| crystal | space group | case | method | result |
|---|---|---|---|---|
| Ga4O9Sr3 | P-1 | - | Boltzmann equation in r²SCAN | Wigner coherence term as a fraction of the total lattice thermal conductivity at 300 K (r2SCAN, Boltzmann transport) 21.33 %; lattice thermal conductivity anisotropy ratio κ_max/κ_min at 300 K (BTE, r2SCAN) 1.40; r2SCAN BTE phonon thermal conductivity κph in the direction of poorest heat conduction at 300 K 1.75 W/m·K; average phonon linewidth-to-frequency ratio at 300 K from the Boltzmann transport equation with r2SCAN 2.65 %; r2SCAN BTE lattice thermal conductivity at 300 K, averaged over x, y and z 2.12 W/m·K |
| O6Pd3Sr | Cmmm | temperature: 300 | Boltzmann equation in the hybrid HSE06 | average lattice thermal conductivity at 300 K from the Boltzmann transport equation (HSE06) 46.08 W/m·K; lattice thermal conductivity along the least conductive direction at 300 K (BTE, HSE06) 42.71 W/m·K; lattice thermal conductivity anisotropy ratio κ_max/κ_min at 300 K (BTE, HSE06) 1.22; mode-averaged relative phonon linewidth ⟨Γ/ω⟩ (HSE06 + BTE, 300 K) 0.46 %; off-diagonal share of the lattice thermal conductivity at 300 K in an HSE06 BTE calculation 0.46 % |